Simulation summary

## HfSiO4 (I41/amd), Pt on Si's site
r²SCAN results
remark: the spin is unsure
μ_Pt in the PAW sphere at defect charge state q = -1: 0.55 μB